Computed values

[DD-PBE0 on HSE06 geometries] hexagonal lanthanum oxide in P-3m1, #164, germanium–oxygen defect pair (Ge(La)–O(i)), charge +2, spin 1/2, about C1 symmetry, nucleus: La with 7 O at 2.34 to 2.81 Å, 4.78 Å from the atom with the most spin (remark: the isotropic part lacks core polarization): isotropic hyperfine constant a_iso of ¹³⁹La = 7.28 MHz, ¹³⁹La dipolar hyperfine term A_dip (A∥ = A_iso + 2A_dip) = 1.44 MHz